Computed values

[revPBE0] SrCaOsH6 [F-43m]: theoretical electronic band gap = 4.64 eV
[MS-B86bl] AlInPSb [Pm], on the lattice of AlGaPSb: theoretical electronic band gap = 0.34 eV
[r²SCAN] Cs2I6Th [Fm-3m]: theoretical electronic band gap = 3.50 eV
[HSE] Se6TiWZr [Cm]: theoretical electronic band gap = 0.00 eV
[MS2] RhW5 [P4/mmm]: theoretical electronic band gap = 0.00 eV
[HSE] Cs2Li4O6U [P-3m1]: theoretical electronic band gap = 4.09 eV
[HSE06+D3(BJ)] NbS2Se2Sn [P-3m1], ε_biax = +1% in the (0001) plane: theoretical electronic band gap = 0.00 eV
[DD-r2SCANH] COS [R3m], ε_biax = +2% in the (10-10) plane: theoretical electronic band gap = 8.70 eV
[rev-vdW-DF2] ReTe6Zr2 [C2/m]: theoretical electronic band gap = 0.00 eV
[PBE0-1/3] AlAs4GaIn3P [C2], ε_biax = -1.5% in the (100) plane: theoretical electronic band gap = 2.21 eV
[HSE] Hf2S [P6_3/mmc], under uniaxial strain of -2.4% in the [1-100] direction, other dimensions fixed: theoretical electronic band gap = 0.00 eV
[LDA] Ni3PdPt2 [P2/m]: theoretical electronic band gap = 0.00 eV